First-principles data

CeGe₂Ni₂ [I4/mmm, tetragonal] / SCAN+rVV10 / reflectivity R(λ = 589 nm) 44.90 % / real refractive index (589 nm) 2.209 / extinction coefficient at 589 nm 2.395 / real refractive index (193 nm) 1.840 / extinction coefficient at 193 nm 2.341
Ge₃MgSr(001) surface [Cmcm, orthorhombic], t_film = 6.1 Å / DFT (LDA) (remark: doubtful: it includes the strain energy of another functional's geometry) / specific surface energy 0.87 J m-2
Ir₂Sc₄Si(0001) surface [R3̄m, rhombohedral], t_film = 14.6 Å / DFT-r2SCAN / theoretical band-gap energy 0.00 eV
LaRu₃Ta₂(110) surface [P4/mmm, tetragonal], t_film = 8.9 Å / r2SCAN+SOC / electronic density of states near the Fermi level (within about 0.2 eV) 0.934 states/eV per atom
AlHf₂MgNi₄(101̄0) surface [P3̄m1, trigonal], t_film = 7.1 Å / DFT-r2SCAN / avg. NN distance r_NN 2.411 Å / film thickness t from the outermost nuclear positions 5.738 Å / minimum interatomic distance 2.337 Å
AuBi₂Te(112̄0) surface [R3̄m, rhombohedral], t_film = 8.3 Å / DFT-PBEsol / specific surface energy 0.56 J m-2
K2CO3 [P21/c], neutral O vacancy (site 3 of 3), 24-atom cell, from the pure elements / DFT-PBEsol / ΔE_f 4.84 eV
CoIr₃Ru [C2/m, monoclinic] / DFT-PBEsol / lowest zone-centre optic mode frequency (negative when imaginary) 79.08 cm⁻¹
CoNiSi [Pnma, orthorhombic] / DFT-PBEsol / cell volume per atom 10.4 A^3/atom
Ge₂SbSe₃Y₆ [P1̄, triclinic], I substituting for Se (site 2 of 2), 1 out of 12 / r2SCAN+SOC / electronic density of states near the Fermi level (within about 0.4 eV) 0.231 states/eV per atom
LiRuO3 [C2/m] / MACE-MPA-0 (machine-learned potential) / cell volume per atom 10.9 A^3/atom
CaSc₂Zn₉ [C2/m, monoclinic], neutral antisite Zn on the Sc sublattice, 36-atom supercell, elemental reference states / DFT-HSE06 (remark: doubtful: it includes the strain energy of another functional's geometry) / ΔE_f 0.87 eV